Crystal & Symmetry & System & Theory & Result \\
\hline
intermetallic Ni$_3$Sn$_2$Bi$_2$ & Cm, monoclinic & +1% uniaxial strain along [100] & PBEsol & lattice parameter a 12.56 Å; unit-cell edge length b 4.094 Å; lattice constant c 5.363 Å; mass density 10.37 g/cm^3; avg. NN distance r$_{NN}$ 2.623 Å; d$_{min}$(Ni–first shell) 2.520 Å \\
vanadium aluminum oxide (VAl$_3$O$_6$) & R3, rhombohedral & +2% biaxial strain in the (0001) plane & PBE & lattice parameter a 4.986 Å; lattice constant c 13.14 Å; mass density 4.014 g/cm^3; avg. NN distance r$_{NN}$ 1.909 Å; d$_{min}$(O–first shell) 1.879 Å; distance from oxygen to the furthest atom in its first coordination sphere 2.092 Å \\